| Crystal | Symmetry | System | Theory | Result |
|---|---|---|---|---|
| Cs₂MoO(P₂O₇) | Pba2 | - | r2SCAN+U | density 4.04 g/cm³ |
| CsTl₂I₅ | R3 | - | r2SCAN+rVV10 | density 5.08 g/cm³; cohesive energy 2.33 eV/atom |
| RbCuCdS₂ | P3m1 | spin-restricted | r²SCAN | density 4.58 g/cm³; cohesive energy 3.14 eV/atom |
| Rb₃CrF₆ | Fm-3m | - | r2SCAN+U | density 3.81 g/cm³; energy above competing phases 13 meV/atom |
| K₂ThP₂ | P-3m1 | - | r2SCAN+rVV10 | density 4.20 g/cm³; energy above competing phases 61 meV/atom; cohesive energy 3.96 eV/atom |
| BiCu₂I₅ | I4/m | - | r2SCAN+rVV10 | density 5.93 g/cm³; energy above competing phases 60 meV/atom; cohesive energy 2.55 eV/atom |
| CaHfMoO6 | P21212 | - | r2SCAN+rVV10 | density 5.92 g/cm³; energy above competing phases 62 meV/atom; cohesive energy 6.64 eV/atom |
| TiCl₂F | P4₂/mmc | - | r2SCAN+U+rVV10 | density 2.80 g/cm³; energy above competing phases 31 meV/atom |
| Hg₂SnF₆ | P-1 | - | r²SCAN | density 7.05 g/cm³; energy above competing phases -30 meV/atom; cohesive energy 3.18 eV/atom |
| (NH₄)₂B₄O₇·H₂O | Cc | - | r2SCAN+rVV10 | density 1.60 g/cm³; energy above competing phases 28 meV/atom; cohesive energy 4.86 eV/atom |
| TlBa₂IO₆ | Fm-3m | - | r²SCAN | density 6.87 g/cm³; energy above competing phases 101 meV/atom; cohesive energy 4.11 eV/atom |
| CaMo6S8 | R-3 | - | r²SCAN | density 5.18 g/cm³; energy above competing phases -17 meV/atom; cohesive energy 4.98 eV/atom; states at Fermi level 0.68 per eV per atom |